DFT results

Ag6Ni2RhAu3 (space group Cmmm, orthorhombic) | PET-OMat-S (machine-learned potential) | K_0: 116 GPa
GaAlS3 (space group R3c, rhombohedral) | LDA | K_0: 104 GPa
Ba2Pb2Ta3NbO12 (space group I4mm, tetragonal) | MACE-MPA-0 (machine-learned potential) | K_0: 167 GPa
CdZn3S3Te (space group Imm2, orthorhombic) | Stillinger-Weber (force field) | K_0: 78 GPa
In3Ga2As5 (space group C2, monoclinic) | MACE-MPA-0 (machine-learned potential) | K_0: 55 GPa
ZrTiFe2H2 (space group C2/m, monoclinic) | PBEsol | K_0: 184 GPa
Cd3HgS2Se2 (space group R3m, rhombohedral) | Stillinger-Weber (force field) | K_0: 59 GPa
InGaPAs (space group P2221, orthorhombic) | PET-OMAD-S (machine-learned potential) | K_0: 64 GPa
Sc6As2S (space group C2/m, monoclinic) | PBEsol | K_0: 86 GPa
Mg5VRh6 (space group Cmmm) | PET-MAD-S 1.6 (machine-learned potential) | K_0: 129 GPa
CaAuAl2 (space group Cmcm, orthorhombic) | PET-MAD-S 1.6 (machine-learned potential) | K_0: 70 GPa
Ti12Zn2AlGa (space group Fm-3, cubic) | SevenNet-0 (machine-learned potential) | K_0: 106 GPa